Computed values

As substituting for Te (AsTe) in Cd1 Cu2 Ge1 Se2 Te2 in Fmm2, No. 42 (1 out of 8) was studied in r²SCAN, where its substitution energy equals 0.57 eV.
Co1 Ni3 Pt2 in Pm, No. 6 was studied in PET-OMat-S (machine-learned potential), where its volume per atom equals 12.6 Å3/atom.
Pb substituting for Y (PbY) in M'-YTaO₄ (1 out of 4) was studied in r2SCAN+rVV10, where its substitution energy equals 8.42 eV.
Within AM05, Be1 In2 N4 Si1 in I4̄2m, No. 121 is found to have an effective mass of electrons of 0.21 mₑ.
As substituting for O (AsO) (2-fold site) in Mo1 O4 Zn1 in P2/c, No. 13 (1 out of 16) was studied in GGA-PBEsol (remark: doubtful: two programs disagree under PBEsol), where its maximum atom-resolved spin moment equals 0.412 μB.
Ta substituting for Zr (TaZr) (site 1 of 2) in Mo1 Ru2 Si3 Zr3 in Cm, No. 8 (1 out of 9) was studied in rMS-RPBEl (remark: doubtful: it includes the strain energy of another functional's geometry), where its substitution energy equals 0.75 eV.
The (010) surface of Mg2ScSn3 in Cmmm (7.1 Å film) was studied in DFT-LDA (remark: doubtful), where its WF equals 4.12 eV.
Br1 Cl1 O1 Os1 in C2/c, No. 15 was studied in rev-vdW-DF2, where its volume per atom equals 19.9 Å3/atom.